DFT results

crystal  space group  system  functional  mass per unit volume [g cm⁻³]  cohesive energy (E$_{coh}$) [eV/atom]  DOS at E$_F$ [per eV per atom]
Ti$_3$AlC  P4/mbm  spin-unpolarized  r2SCAN  4.19  5.72  0.538